First-principles data

With DD-r2SCAN, we obtain for an Au-for-Hf substitution (Au_Hf) in monoclinic HfO2 (net spin 1 μB at charge +2 and 0 μB at charge +1) an offset ΔQ of the potential energy curve minima for charge states +2 and +1 of 3.14 amu^½ Å and a largest atom displacement on changing charge state, +2/+1 of 0.13 Å.